HSE06 gives Au4GeBi2S (No. 139) a minimum optical phonon frequency ω_min at the Γ point (imaginary modes negative) of -206.5 cm-1. optB88-vdW predicts that CdI2-type silicon disulfide (under uniaxial strain of -0.5% in the [11-20] direction) has a minimum optical phonon frequency ω_min at the Γ point (imaginary modes negative) of 224.9 cm-1. PBEsol predicts that ordered ZnS0.5Se0.5 (No. 122) has a minimum optical phonon frequency ω_min at the Γ point (imaginary modes negative) of 75.84 cm-1. PBEsol gives Zn2Al7 (P-31m) a minimum optical phonon frequency ω_min at the Γ point (imaginary modes negative) of 98.02 cm-1, a phonon-induced electrical resistivity in the c direction at 300 K of 3.847 uOhm cm and an electronic mean free path at T = 300 K of 15.88 nm. r2SCAN predicts that AgCdAsS4 (I-4) (on the lattice of AgZnAsS4) has a minimum optical phonon frequency ω_min at the Γ point (imaginary modes negative) of 47.54 cm-1, an average high-frequency dielectric constant of 6.903 and a direction-averaged n(0) of 2.627. rigid-ion Morse (force field) predicts that cassiterite (stannic oxide) (+1.6% uniaxial deformation along [110], cell otherwise fixed) has a minimum optical phonon frequency ω_min at the Γ point (imaginary modes negative) of 169.4 cm-1. PET-OMat-S (machine-learned potential) gives Sn6SSe4Te (No. 156) a minimum optical phonon frequency ω_min at the Γ point (imaginary modes negative) of 24.21 cm-1. LDA gives CsTaN2 (No. 227) (at the lattice parameters of CsVN2) a minimum optical phonon frequency ω_min at the Γ point (imaginary modes negative) of -369.9 cm-1. PET-MAD-S 1.6 (machine-learned potential) predicts that Na2NiZnO4 (P2/m) (-2.4% uniaxial strain along [100]) has a minimum optical phonon frequency ω_min at the Γ point (imaginary modes negative) of 161.5 cm-1. HSE06 gives YCo4Ga (F-43m) (-1% uniaxial strain along [001]) a minimum optical phonon frequency ω_min at the Γ point (imaginary modes negative) of 107.0 cm-1. r2SCAN gives Sr2CuZn (No. 160) (under uniaxial strain of +3.6% in the [11-20] direction) a minimum optical phonon frequency ω_min at the Γ point (imaginary modes negative) of 63.58 cm-1. PBEsol gives ordered Mg0.5Cd0.5S0.5Se0.5 (No. 25) (+0.8% equibiaxial strain in (010)) a minimum optical phonon frequency ω_min at the Γ point (imaginary modes negative) of 62.96 cm-1, an average lattice thermal conductivity at 300 K of 8.155 W m-1 K-1 and an isotropic average of the lattice thermal conductivity tensor at 300 K in the absence of isotopic disorder of 8.424 W m-1 K-1. r2SCAN predicts that Ag2CO3 (P21/m) (+1.5% biaxial strain in the (010) plane) has a minimum optical phonon frequency ω_min at the Γ point (imaginary modes negative) of 12.66 cm-1. HSE03 gives TiNb5 (Cmmm) a minimum optical phonon frequency ω_min at the Γ point (imaginary modes negative) of 60.07 cm-1. r2SCAN predicts that ordered SnSe0.75Te0.25 (No. 166) (at the lattice parameters of Pb4Se3Te) has a minimum optical phonon frequency ω_min at the Γ point (imaginary modes negative) of -80.84 cm-1. r2SCAN+D3(BJ) gives Cu2VTeS3 (No. 8) (-0.75% equibiaxial strain in (001)) a minimum optical phonon frequency ω_min at the Γ point (imaginary modes negative) of 77.11 cm-1. r2SCAN gives NbRuCo2 (No. 123) a minimum optical phonon frequency ω_min at the Γ point (imaginary modes negative) of 166.0 cm-1. SevenNet-l3i5 (machine-learned potential) predicts that AuPbAs (No. 156) (at the lattice parameters of AuSbAs) has a minimum optical phonon frequency ω_min at the Γ point (imaginary modes negative) of 70.27 cm-1. PET-OMAD-S (machine-learned potential) gives BaAg2SiSe4 (No. 121) (+1.5% equibiaxial strain in (001), other strain components zero) a minimum optical phonon frequency ω_min at the Γ point (imaginary modes negative) of -49.06 cm-1. r2SCAN predicts that AgCu2I4 (No. 111) has a minimum optical phonon frequency ω_min at the Γ point (imaginary modes negative) of 42.17 cm-1. AM05 predicts that Rb2GeF2Cl4 (C2/m) has a minimum optical phonon frequency ω_min at the Γ point (imaginary modes negative) of -38.32 cm-1. PET-OMAD-S (machine-learned potential) gives Ta2TiMoSi4 (No. 25) a minimum optical phonon frequency ω_min at the Γ point (imaginary modes negative) of 96.37 cm-1. GAM predicts that Ga6P2AsSb3 (No. 156) (under uniaxial strain of +3.6% in the [0001] direction) has a minimum optical phonon frequency ω_min at the Γ point (imaginary modes negative) of 29.96 cm-1. PET-MAD-S 1.6 (machine-learned potential) gives Pb4CdSnSe6 (No. 164) a minimum optical phonon frequency ω_min at the Γ point (imaginary modes negative) of 26.60 cm-1.